First-principles data

alpha-Al₂O₃, N at an interstitial site (Nᵢ), charge -1, atom: Al with 5 O at 1.86 to 2.04 Å and 1 N at 1.89 Å, 1.9 Å from the defect by DFT-r2SCAN => Al Bader charge q (ground state) 2.49 e, change in Al Bader charge relative to the perfect crystal -0.02 e
diamond-cubic Ge (space group No. 227), Cl at a substitutional site (Cl_Ge), in the growth that favours it most, with chemical potentials relative to the elements of -1.37 eV for Cl and 0 eV for Ge by r²SCAN with HSE06 band edges (remark: an unsure finite-size correction; not converged with the cell's size; not checked against measurements) => defect formation energy at the valence band maximum (q = -1) 4.01 eV
hydroxyl-covered monoclinic HfO₂(1̄11) with OH densities of 2.3 nm⁻² (terminal) and 2.3 nm⁻² (bridging), Cl atom (bonded to Ta; Cl-Ta 2.33 Å) of intact adsorbed TaCl5, coverage 0.76 per nm² by r²SCAN on r²SCAN+rVV10 geometries (remark: a bond of the surface opens) => ground-state q_Bader(Cl) -0.55 e, Bader charge on core-ionised Cl, counting the hole's positive charge 0.09 e, Bader electron gain ΔN of the adsorbate in response to core ionization (overestimates the transferred charge) 0.24
a Ge dangling bond (backed by two Si and one Ge) with added F near the interface of SiO2 on relaxed Si0.25Ge0.75(001), 0.9 Å into the Si0.25Ge0.75 from interface 1 by DFT-HSE06 (remark: one site in one model; the site was built around H, so may be tight; a lower structure may be missing; not checked against measurements) => fluorine binding energy (positive when bound, relative to the free atom) for a charge-conserving reaction at q = 0 4.85 eV, F BE w.r.t. isolated atom (Fermi level at Si₀.₂₅Ge₀.₇₅ VB maximum, positive = bound) 4.85 eV, F removal energy referenced to the free atom at E_F = (E_c + E_v)/2 of Si₀.₂₅Ge₀.₇₅ (positive if bound) 4.66 eV, fluorine binding energy referenced to the isolated atom in the n-type limit (Fermi energy at the CBM of Si₀.₂₅Ge₀.₇₅, positive if favorable) 4.24 eV